According to LAK on r2SCAN geometries, an O atom (bonded to 4 In; 3.64 Å from the defect) at an O vacancy holding two H (charge 0; as two H on metals; the missing O was bonded to 2 Ga; nearest metals Ga at 1.7 Å, Ga at 1.9 Å, Ga at 2.6 Å, In at 3.4 Å and In at 3.5 Å) in amorphous oxide of In and Ga in the atomic ratio 1:2 (remark: such values missed their lab check; a learned potential made the glass; includes a lasting rearrangement of the glass) has a quadrupole coupling C_Q of ¹⁷O of -2.75 MHz.

At the LAK on r2SCAN geometries level, an O atom (bonded to 3 Ga; 3.27 Å from the defect) at interstitial H (charge -1; as a hydroxyl; nearest metals Ga at 2.5 Å, Ga at 2.5 Å, Ga at 2.7 Å, Ga at 3.2 Å and Ga at 3.2 Å) in Ga2O3 (amorphous) (remark: such values missed their lab check; a learned potential made the glass; metals trap two of the electrons) shows a quadrupole coupling C_Q of ¹⁷O of 5.79 MHz.

According to LAK on r2SCAN geometries, an O atom (bonded to 1 In and 2 Ga; 2.65 Å from the defect) at an O vacancy holding one H (charge +1; as H on metal; the missing O was bonded to 1 In and 2 Ga; nearest metals Ga at 1.9 Å, Ga at 1.9 Å, In at 2.4 Å, In at 3.4 Å and Ga at 3.5 Å) in amorphous oxide of In and Ga in the atomic ratio 1:1 (remark: such values missed their lab check; a learned potential made the glass) has a quadrupole coupling C_Q of ¹⁷O of 5.23 MHz.

According to DFT-r2SCAN, an O atom (bonded to 1 In, 1 Ga and 2 Zn; 3.26 Å from the defect) at interstitial H (charge -1; as a hydroxyl; nearest metals Zn at 2.6 Å, Zn at 2.6 Å, Zn at 2.6 Å, Ga at 2.6 Å and Zn at 2.8 Å) in amorphous In-Ga-Zn oxide (In:Ga:Zn = 1:3:6) (remark: such values missed their lab check; a learned potential made the glass; it may ionize in a larger cell; metals trap two of the electrons, and in HSE06 such forms are almost never as stable as charge +1; includes a lasting rearrangement of the glass) has a quadrupole coupling C_Q of ¹⁷O of 2.87 MHz and a field-gradient asymmetry η of 0.47.

According to DFT-r2SCAN, an O atom (bonded to 1 In and 2 Ga; 2.81 Å from the defect) at an O vacancy holding one H (charge -1; as H on metal; the missing O was bonded to 1 In and 2 Ga; nearest metals In at 1.8 Å, Ga at 2.0 Å, Ga at 2.2 Å, Ga at 3.3 Å and Ga at 3.5 Å) in amorphous oxide of In and Ga in the atomic ratio 1:5 (remark: such values missed their lab check; a learned potential made the glass; metals trap two of the electrons, and in HSE06 such forms are almost never as stable as charge +1) has a quadrupole coupling C_Q of ¹⁷O of 4.54 MHz and a field-gradient asymmetry η of 0.21.

At the LAK on r2SCAN geometries level, an O atom (bonded to 3 In and 1 Zn; 2.95 Å from the defect) at interstitial H (charge -1; as a hydroxyl; nearest metals Zn at 2.3 Å, Zn at 2.5 Å, In at 2.6 Å, In at 2.6 Å and In at 2.8 Å) in amorphous oxide of In and Zn in the atomic ratio 1:2 (remark: such values missed their lab check; a learned potential made the glass; it may ionize in a larger cell; metals trap two of the electrons, and in HSE06 such forms are almost never as stable as charge +1; includes a lasting rearrangement of the glass) shows a quadrupole coupling C_Q of ¹⁷O of 1.43 MHz.

According to HSE06 on r2SCAN geometries, an O atom (bonded to 3 In and 1 Zn; 3.60 Å from the defect) at an O vacancy holding one H (charge -1; as H on metal; the missing O was bonded to 1 In and 3 Zn; nearest metals Zn at 1.6 Å, Zn at 1.9 Å, In at 2.1 Å, Zn at 2.5 Å and Zn at 3.1 Å) in amorphous oxide of In and Zn in the atomic ratio 1:5 (remark: such values missed their lab check; a learned potential made the glass; it may ionize in a larger cell; metals trap two of the electrons, and in HSE06 such forms are almost never as stable as charge +1) has a quadrupole coupling C_Q of ¹⁷O of 3.05 MHz.

According to DFT-r2SCAN, an O atom (bonded to 2 Ga and 1 Zn; to 1 In and 2 Ga without the defect; 1.70 Å from the defect) at interstitial H (charge -1; as a hydroxyl; nearest metals Ga at 2.4 Å, In at 2.4 Å, Ga at 2.5 Å, Zn at 2.6 Å and Ga at 2.7 Å) in amorphous In-Ga-Zn-O (In:Ga:Zn = 1:4:1) (remark: such values missed their lab check; a learned potential made the glass; metals trap two of the electrons, and in HSE06 such forms are almost never as stable as charge +1) has a quadrupole coupling C_Q of ¹⁷O of 3.41 MHz and a field-gradient asymmetry η of 0.71.